Calculated properties

1. Zr₂Ti₂Co [C2/m, No. 12]: r2SCAN meta-GGA formation energy -0.1 eV/atom
2. LaRu₂SbN [Cmcm, No. 63]: r2SCAN meta-GGA formation energy -0.7 eV/atom
3. Li₃Pd₃Zn₂ [R3m, No. 160]: r2SCAN meta-GGA formation energy -0.5 eV/atom
4. La₂RuInC [P4/mmm, No. 123]: r2SCAN meta-GGA formation energy -0.4 eV/atom